| Crystal | Space group | System | Functional | Result |
|---|---|---|---|---|
| TiRu₃Ge₂ | P-3m1 | - | r²SCAN | calculated density 10.01 g/cm^3; atomization energy per atom 5.79 eV atom⁻¹; total density of states (TDOS) at EF 0.078 per eV per atom |
| SmAlO3 | Pnma | (012) surface | r²SCAN | surface energy σ 1.76 J/m2 |
| spinel LiTi2O4 | Fd-3m | (111) surface | r²SCAN | electron work function 2.95 eV |
| YGa₂(11-20) slab | P6/mmm | - | r²SCAN | surface energy σ 1.40 J/m2 |
| AuSbTeO₆ | C2 | - | r²SCAN | calculated density 6.60 g/cm^3; signed distance to the hull of all other phases (positive above) 64 meV/atom; atomization energy per atom 3.72 eV atom⁻¹ |
| Rb2Ir2PtGe3 | P-42m | (001) surface | r²SCAN | surface energy σ 0.06 J/m2 |
| Y₂Si₂O₇ | C2 | - | GGA-PBEsol | computed smallest direct gap 4.61 eV |
| KTi7C26S14 | P3 | - | r2SCAN+rVV10 | average volume per atom 16.1 Å^3/atom |